Simulation summary

formula, system, functional, remark, activation barrier (from the adsorbed state) [eV], transition-state energy (relative to the separated reactants) [eV]
(110) face of silicon in which every outermost atom carries one hydrogen atom, "reaction Si-H* + aniline → Si-NHPh* + H2, slab cell with a surface area of 1.25 nm²", HSE06-D3(BJ)//r²SCAN+rVV10, r2SCAN+rVV10 missed its lab check on barriers, 2.26, 1.68
"methylated a-SiO2 slab modeling SiOCH, bearing 2.8 Si-CH3 groups and 1.4 OH groups per nm²", "reaction PH2(tBu) → C4H10P* + H* (by P-H scission, with the H going to the surface's O, opening one of the surface's Si-O bonds; PH2(tBu) = (tert-butyl)phosphine), slab cell with a surface area of 1.45 nm²", ωB97M-V//r²SCAN+rVV10, r2SCAN+rVV10 missed its lab check on barriers; one patch of a glass that a learned potential made; the slab may have a lower form, 3.13, 2.45